First-principles data

We ran ωB97M-V/SMD//B3LYP-D4 on the second transition state in the aqueous oxidation of the Ge-Si bond of GeH2(OH)-SiH3 (a cluster model of SiGe) by H2O2 with NH3 (3 further explicit waters, etchant at 1 mol/L, its parts already together, multistep oxidation; at this point: Ge-O forms, Ge-Si breaks, O-O breaks and 2 H transfers) and found that its Ge–Si(leaving group) Wiberg bond index is 0.43, its q<sub>IAO</sub>(central Ge) is 0.40 e, its leaving Si atom charge (IAO) is 0.83 e and its Wiberg index of the developing Ge···O bond is 0.17.